Simulation summary

- rhombohedral Hf3Se8Te (R-3m, rhombohedral): rVV10 cell volume per atom 27.2 Å³/atom
- tetragonal K2SiTe4Zn (I-42m, tetragonal): PET-OMat-S+D3(BJ) (machine-learned potential) cell volume per atom 30.5 Å³/atom
- orthorhombic As2B2In3P3 (Imm2, orthorhombic): r²SCAN+rVV10 cell volume per atom 20.2 Å³/atom
- triclinic C4CoHgN4SSe3 (P1, triclinic): r²SCANh cell volume per atom 21.9 Å³/atom
- cubic FeSi (Pm-3m, cubic), +1% biaxial strain parallel to (111): DFT-PBEsol cell volume per atom 10.3 Å³/atom
- WNb (P42/mmc): DFT (r2SCAN) cell volume per atom 17.1 Å³/atom
- LaAlB2O6 (R-3): DFT-PBEsol cell volume per atom 10.5 Å³/atom
- orthorhombic BiInNa2 (Cmcm, orthorhombic): SevenNet-0 (machine-learned potential) cell volume per atom 30.4 Å³/atom